First-principles data

Calculations on a short-circuited WN(0001)/Al<sub>0.86</sub>B<sub>0.14</sub>N(0001)/WN(0001) capacitor with a wurtzite film and N-terminated electrodes (8 cation planes thick, ordered alloy with zigzag chains of the rarer cation, NiAs-type WN strained to fit the film, abrupt single-domain model, planes counted from the interface that the polarization points away from) with r²SCAN+rVV10 (remark: not checked against measurements; the electrode is strained by up to 5.5%; an electrode reconstructed) yield an out-of-plane polar off-centering of cations relative to anions in cation plane 7 of 0.57 Å and an out-of-plane polar off-centering of cations relative to anions in cation plane 8 of 0.60 Å.

With TASK, we obtain for V_N near the Al<sub>0.5</sub>Ga<sub>0.5</sub>N/GaN(0001) interface, with the Al<sub>0.5</sub>Ga<sub>0.5</sub>N pseudomorphic (6.0 Å into the Al0.5Ga0.5N from interface 1, the Ga face, (0001), of GaN against Al0.5Ga0.5N, at a site bonded to 2 Al + 2 Ga) (remark: one site in one model; one charge is only metastable; the same calculation in HSE06 missed its lab check) a Fermi level position above the GaN VBM where the stable charge state changes between 0 and -1 of 3.30 eV.

With r²SCAN+rVV10//rev-vdW-DF2, we obtain for the reaction RuOF4* → RuOF3* + F* on Ru(0001) precovered with 15.7 Zn per nm² (1.02 nm² cell) (remark: the same calculation in rev-vdW-DF2 missed its lab check on clean surfaces' barriers; the barrier may be far too high, as the path may not begin at the reactant's lowest pose) a transition-state level on the energy profile, with the gas-phase reactant as zero of -3.49 eV.

Calculations on a N-on-O substitution complexed with a Zn-on-In substitution (N<sub>O</sub>–Zn<sub>In</sub>) in bixbyite In<sub>2</sub>O<sub>3</sub> (charge +1, spin 1/2, on the In site with 6 O at a mean 2.19 Å, about C1 symmetry, nucleus: O with 4 In at 2.14 to 2.24 Å, 2.73 Å from the atom with the most spin) with HSE06 yield a Fermi contact hyperfine coupling a<sub>iso</sub> of ¹⁷O of -16.1 MHz, an electron–nuclear dipolar coupling constant T for ¹⁷O (A∥ = A<sub>iso</sub> + 2T) of -6.00 MHz, an oxygen-17 quadrupole coupling constant (QCC) of 1.71 MHz, an asymmetry parameter η of 0.22, a spin-up minus spin-down electron count in the atom's Voronoi cell of 0.034 electrons and a s contribution to the site's PAW-sphere spin magnetisation of 0.002 electrons.

Calculations on Ga on Al's site next to a vacancy of N in wurtzite AlN [P63mc] (charge -2, spin 1/2, about Cs symmetry, nucleus: Al with 3 N at 1.94 to 1.96 Å, 2.71 Å from the atom with the most spin, mean of 2 alike) with r²SCAN on HSE06 geometries (remark: the isotropic part lacks core polarization) yield a ²⁷Al Fermi contact coupling A<sub>iso</sub> of 311 MHz and a ²⁷Al anisotropic hyperfine constant b (A∥ = a + 2b) of 20.7 MHz.

Calculations on the reaction Si-H + HCl → Si-Cl + H2 of one molecule with one Si-H bond in hydrogenated amorphous silicon carbonitride (SiCN:H) with 21% H (modelled as Si46N32C26H28) (at one 1.49 Å bond picked for a low transition state, with the attacked Si bonded to 1 H and 3 C, and the leaving H to 1 Si, in the product) with r²SCAN+rVV10 (remark: the glass is a bond-switching model) yield a separation between the Si under attack and the incoming molecule's Cl of 2.10 Å.

Calculations on the reaction Hf-O + HCl → Hf-Cl + H-O of one molecule with one Hf-O bond in HfAl<sub>2</sub>O<sub>5</sub> in non-crystalline form (at one 2.07 Å bond picked as typical, with the attacked Hf bonded to 7 O, and the leaving O to 1 Al and 2 Hf at angles of 109° and 114° to the bond) with PBE0-D3(BJ) on r²SCAN+rVV10 geometries (remark: the same calculation in r2SCAN+rVV10 missed its lab check on reaction energies; a learned potential made the glass; other bonds change too; the search is unsure in glasses with a metal; the molecule falls apart with no barrier; the attacked bond doesn't fully break) yield an overall reaction energy from the free gas molecule and guest-free glass to the product (negative if downhill) of 1.53 eV.

Calculations on a single Ta atom adsorbed at a close-packed step of Cu(100) with transition-state theory on PBEsol with r²SCAN+rVV10's prefactor (remark: the same calculation in r2SCAN+rVV10 missed its lab check on barriers; the adatom is metastable, as it's lower once it enters or rearranges the surface; functionals disagree on its spin) yield a step-down hop rate per path at 25 °C of 2.7e-16 s⁻¹, a step-down hop rate per path at 100 °C of 1.2e-10 s⁻¹, a step-down hop rate per path at 250 °C of 0.00034 s⁻¹ and a step-down hop rate per path at 400 °C of 1.3 s⁻¹.